Simulation summary

We ran DFT-r2SCAN on hexagonal RuFeBa2O6 (space group P6_3mc, no. 186) and found that its ρ is 6.43 g/cm^3, its decomposition energy ΔEd (compound minus competing phases) is -10 meV per atom and its E_coh is 5.40 eV atom⁻¹.
When TbRu2Si2 (space group I4/mmm) is calculated with DFT-PBE, the ρ is 8.25 g/cm^3, the decomposition energy ΔEd (compound minus competing phases) is -153 meV per atom and the DOS at EF is 0.48 per eV per atom.
We ran r2SCAN+rVV10 on cubic ReTl2Cl6 (space group Fm-3m, no. 225) and found that its ρ is 5.81 g/cm^3, its decomposition energy ΔEd (compound minus competing phases) is -108 meV per atom and its E_coh is 3.45 eV atom⁻¹.
We ran r2SCAN+rVV10 on rhombohedral Lu2LiCsSe4 (space group R-3m, no. 166) and found that its ρ is 6.42 g/cm^3, its decomposition energy ΔEd (compound minus competing phases) is 9 meV per atom and its E_coh is 4.73 eV atom⁻¹.